Computed values

adsorbed MoI4 on Mo(110) with preadsorbed C2H5 at 3.6 per nm², in-plane cell area 1.12 nm²
functional: rev-vdW-DF2
remark: an adsorbed state may be short-lived; it may split as it lands
minimum Mo-Mo bond length between adsorbate and surface: 2.56 Å
shortest I-Mo distance (adsorbate I, surface Mo): 2.83 Å
longest Mo-I bond length in the adsorbate: 2.90 Å